Q: What does r2SCAN give for La in place of Hf at the (100) twin boundary in m-HfO2 (in charge state -1, with 1.10 nm² of boundary area per solute atom) (remark: not checked against measurements; no finite-size charge correction)?
A: The segregation energy from a substitutional site in bulk HfO2 (negative if bound) (most stable site) is -0.13 eV.